BaCu₄O₃ (space group I4̄, tetragonal) / DFT-r2SCAN / formation energy -1.05 eV/atom